First-principles data

r²SCAN+rVV10 gives monoclinic Si3As2Se3 (#13) a formation energy per atom of -0.27 eV per atom.

r2SCAN predicts that orthorhombic Ga2SrS4 (#66) has a formation energy per atom of -1.36 eV per atom.

r²SCAN+U gives Cu2NiO2 (C2/c) a formation energy per atom of -0.66 eV per atom.

PBEsol predicts that cubic Rh2LiO4 (#227) has a formation energy per atom of -1.11 eV per atom.

r²SCAN+rVV10 predicts that orthorhombic Sn4Pb2SrBa2 (#65) has a formation energy per atom of -0.50 eV per atom.

r2SCAN predicts that monoclinic Mo7Si3 (#10) has a formation energy per atom of -0.18 eV per atom.

r²SCAN+rVV10 predicts that triclinic Au3Sc2P4 (#2) has a formation energy per atom of -0.72 eV per atom.

r2SCAN predicts that orthorhombic LiK3Ge2Si2 (#62) has a formation energy per atom of -0.24 eV per atom.

r2SCAN predicts that monoclinic K3NaAg4N4O12F4 (#6) has a formation energy per atom of -1.04 eV per atom.

r²SCAN+rVV10 gives tetragonal BPO4 (#84) a formation energy per atom of -2.37 eV per atom.

r²SCAN+U predicts that monoclinic VTiO4 (#4) has a formation energy per atom of -2.86 eV per atom.

r²SCAN+rVV10 predicts that monoclinic Au2AgTiP5 (#12) has a formation energy per atom of -0.30 eV per atom.

r2SCAN gives orthorhombic CoMnLu (#74) a formation energy per atom of -0.15 eV per atom.

r²SCAN+rVV10 predicts that monoclinic Au2CuGeP2 (#14) has a formation energy per atom of -0.08 eV per atom.

r²SCAN+U predicts that PdVF5 (P42/mnm) has a formation energy per atom of -2.39 eV per atom.

r²SCAN+rVV10 predicts that monoclinic MoVKO6 (#8) has a formation energy per atom of -2.35 eV per atom.

r2SCAN gives BaMg3O4 (P21/m) a formation energy per atom of -2.86 eV per atom.

r²SCAN+rVV10 gives orthorhombic MgCu2Y2S5 (#36) a formation energy per atom of -1.57 eV per atom.

r2SCAN predicts that tetragonal RuNa4O4 (#87) has a formation energy per atom of -1.35 eV per atom.

r2SCAN predicts that hexagonal Be3TiZr2Si3 (#189) has a formation energy per atom of -0.68 eV per atom.

r²SCAN+rVV10 predicts that orthorhombic AuSnO4B (#62) has a formation energy per atom of -1.55 eV per atom.

r2SCAN gives monoclinic RuCs2H8 (#15) a formation energy per atom of -0.27 eV per atom.

r²SCAN+U+rVV10 gives orthorhombic Cu4GeO6 (#21) a formation energy per atom of -1.05 eV per atom.

r²SCAN+rVV10 gives orthorhombic Mn3MoNbP5 (#51) a formation energy per atom of -0.62 eV per atom.

r2SCAN gives trigonal PtMn2SrTe6 (#164) a formation energy per atom of -0.58 eV per atom.

r2SCAN predicts that tetragonal Sn3Ge2 (#82) has a formation energy per atom of 0.03 eV per atom.

r2SCAN predicts that orthorhombic AgCaSrF5 (#62) has a formation energy per atom of -3.41 eV per atom.

r²SCAN+rVV10 gives triclinic Si5B24 (#1) a formation energy per atom of 0.06 eV per atom.

r²SCAN+U gives monoclinic MnYBO5 (#15) a formation energy per atom of -2.79 eV per atom.

r2SCAN predicts that orthorhombic NiCrGdSmSi4 (#59) has a formation energy per atom of -0.70 eV per atom.

r2SCAN predicts that hexagonal Pt3CrSi2 (#189) has a formation energy per atom of -0.64 eV per atom.

r2SCAN gives orthorhombic Ga9W (#55) a formation energy per atom of 0.00 eV per atom.